| Formula | System | Theory | Shortest Al–Co interatomic distance [Å] | Shortest Al–Si interatomic distance [Å] | Segregation-induced normal expansion of the grain boundary, relative to the undecorated boundary [Å] |
|---|---|---|---|---|---|
| Al substituting for Si at the Σ11 (113)[1-10] symmetric tilt grain boundary in fluorite CoSi2 | 1.07 solute atoms per nm² | r2SCAN | 2.42 | 2.55 | 0.01 |